formula; case; method; remark; reaction energy for uptake of the ligand [eV]
fluorinated (-111) surface of monoclinic ZrO2 with 18.0 F atoms per nm²; "reaction Zr* + NH3(g) → Zr(NH3)* at a top Zr atom (originally bonded to 6 F; already out on the surface, 6.4 Å from its lattice site), reconstructed surface, 1.33 nm² cell"; rev-vdW-DF2//r2SCAN+rVV10; "not checked against measurements; includes a rearrangement of the surface; the surface has many rebuilt forms, and lower ones may exist; the surface is metastable, as it has a lower form"; -1.05
(-111) HfF4 surface; reaction Hf(Me2amd)* + F* + H(Me2amd)(g) → Hf(Me2amd)2* + HF(g) (Me2amd = N,N'-dimethylacetamidinate) at a top Hf atom (originally bonded to 6 F), simulation cell with a 1.78 nm² cross-section parallel to the surface; ωB97M-V//r2SCAN+rVV10; not checked against measurements; -0.11
GaF3(01-12) at its fivefold site; reaction GaBr* + F* + SiBr4(g) → GaBr2* + SiFBr3(g) at a top Ga atom (originally bonded to 5 F), 2.01 nm² cell; HSE06-D3(BJ)//r2SCAN+rVV10; "not checked against measurements; a state may be metastable"; -0.29